First-principles data

| compound | space group | system | method | remark | result |
|---|---|---|---|---|---|
| CH3CCH adsorbed on Rh(211) | - | - | optB88-vdW//rev-vdW-DF2 | the same calculation in rev-vdW-DF2 missed its lab check | Ead (negative = bound) -2.95 eV; ΔE_form (ref. CH4(g) and H2(g)) 1.82 eV |
| Hf–N hydrolysis step in wet etching of surface-oxidized hafnium nitride by pure water (Hf(OH)3-NHHf(OH)3 cluster) | - | 3 further explicit waters, in pure water, hydrolysis | ωB97M-V/SMD//B3LYP-D4 | this method missed its lab check; the metal has fewer neighbors than in many solids, so may react far more easily than its film; the metal may hold too few waters; ωB97M-V's barriers on metals are below measured ones; forms with a further bridge, which can be much lower, were left out | ΔG‡(25 °C, largest rise from reactants or any earlier minimum) 50.0 kJ mol⁻¹; log10 of the pseudo-first-order Eyring rate constant per bond in s⁻¹ at 25 °C in pure water 4.0 |
| monoclinic HfO2 | P21/c | vacancy of O, on the O site with 4 Hf neighbours at a mean 2.20 Å, net spin 0 μB at charge 0 and 1 μB at charge -1 | HSE06 | such energies were too low in their lab check | vertical absorption energy for exciting an electron from the defect at charge -1 to the conduction band 1.18 eV |
| magnesium oxide | - | H incorporated on the O sublattice, charge +1, no free-carrier scattering | r²SCAN + T-matrix and Boltzmann transport | this method missed its lab check on dopants that give free carriers; the defect's scattering is probably a little low | kL (300 K, defect conc. 1e17 cm⁻³) 53.8 W m⁻¹ K⁻¹; lattice thermal conductivity at 300 K for a defect concentration of 1 × 10¹⁸ cm⁻³ 53.7 W m⁻¹ K⁻¹; phononic thermal conductivity at 300 K with 1 × 10¹⁹ defects per cubic centimetre 53.2 W m⁻¹ K⁻¹; phononic thermal conductivity at 300 K with 1 × 10²⁰ defects per cubic centimeter 48.6 W m⁻¹ K⁻¹; lattice thermal conductivity (LTC) with 1 × 10^21 defects/cm^3 at T = 300 K 31.8 W m⁻¹ K⁻¹ |
| V_O near the a-Al2O3/a-In3GaZn2O8 interface | - | 1.4 Å into the amorphous In3GaZn2O8 from interface 2, at a site bonded to 1 Ga + 2 In + 1 Zn | TASK | one site in one model; shallow levels aren't counted; a lower structure may be missing | energetically favored charge state with the Fermi level at the top of the valence band of amorphous In3GaZn2O8 2 e; stable defect charge for the Fermi level at the bottom of the conduction band of amorphous In3GaZn2O8 0.00 e |
| bare Cu(111) | - | inhibitor layer of N,N-dimethylaniline (bound by PhNMe2 → C8H10N* + ½ H2), 1.48 nm² cell, 0.7 molecules per nm² | r²SCAN+rVV10 | this layer may not form | work function Φ 4.08 eV |
| oxygen vacancy in amorphous In–Ga–Zn–O (In:Ga:Zn = 2:1:2) | - | - | r2SCAN | a learned potential made the glass; not checked against measurements | σ_sites of the minimum single-hop vacancy hopping barrier, q = +2 0.28 eV |
| low-density non-crystalline InGaZnO4 (mass density 4.75 g/cm³) | - | Zn atom (bonded to 4 O; 3.24 Å from the defect) at interstitial H (charge -1; as a hydroxyl; nearest metals Zn at 2.6 Å, In at 2.7 Å, Ga at 2.7 Å, Zn at 2.8 Å and Ga at 2.9 Å) | r2SCAN | such values missed their lab check; a learned potential made the glass; metals trap two of the electrons, and in HSE06 such forms are almost never as stable as charge +1; includes a lasting rearrangement of the glass | C_Q(⁶⁷Zn) 30.0 MHz; EFG asymmetry parameter η 0.52 |
| the reaction AlHCl2* → AlHCl* + Cl* on Al-terminated Al3Ta(110) | - | - | RPBE//rev-vdW-DF2 | this method puts whole depositions too far uphill | ΔrE for separately adsorbed species 0.47 eV |
| dissociation of adsorbed Ti(NH)I into adsorbed TiNI and H on the N/Ti-terminated TiN(100) surface | - | - | harmonic transition-state theory on RPBE//rev-vdW-DF2 | the barrier may be too low, as DFT didn't follow the whole path | lg(k_fwd/s⁻¹) at 200 °C 3.1; lg(k_fwd/s⁻¹) at 300 °C 4.8; lg(k_fwd/s⁻¹) at 400 °C 5.9; log10 of the site-normalized backward rate constant in s⁻¹ at unit coverages, 300 °C 11.4 |
| amorphous Al2O3 surface with an OH density of 7.2 nm⁻² | - | reaction [C4H12NSi]* + Ru(tmm)(CO)3 → [C4H12NSi]Ru(tmm)(CO)2* + CO (Ru(tmm)(CO)3 = tricarbonyl(trimethylenemethane)ruthenium) at a full inhibitor layer of bis(dimethylamino)dimethylsilane (bound by SiMe2(NMe2)2 + H* → SiC4H12N* + C2H7N; 1.8 per nm²), less one molecule per cell,, 1.11 nm² cell, gas at 10 Pa | transition-state theory on r²SCAN+rVV10 | not checked against measurements; an unconfirmed saddle; one patch of a glass that a learned potential made; the slab has a lower form; with estimated vibrations | common logarithm of the net per-site reaction rate in s⁻¹ at 150 °C, competition from other reactions ignored -15.9; common logarithm of the net per-site reaction rate in s⁻¹ at 250 °C, competition from other reactions ignored -12.9; common logarithm of the net per-site reaction rate in s⁻¹ at 350 °C, competition from other reactions ignored -10.9 |
| the aqueous conversion of [Cu(SO4)2(H2O)4]²⁻ (octahedral, doublet, ligand bound by 2 sulfuryl O) to [Cu(SO4)2(H2O)2]²⁻ (square pyramidal, doublet, ligand bound by 3 sulfuryl O) | - | balanced by liquid water; ligand, in any protonation state: sulfate | PBE0-D3(BJ)/SMD//B3LYP-D4 with no outer waters | not checked against measurements | standard Gibbs energy change at 25 °C -9.3 kJ mol⁻¹ |